Calculated properties

formula; space group; case; theory; remark; surface energy [J/m²]
Al3Ga2Sb5; C2, monoclinic; (100) slab, d_slab = 9.7 Å; PW91; doubtful: it includes the strain energy of another functional's geometry; 0.79
TiSiC2; R3m, rhombohedral; (11-20) slab, d_slab = 6.3 Å; PW91; doubtful: it includes the strain energy of another functional's geometry; 1.93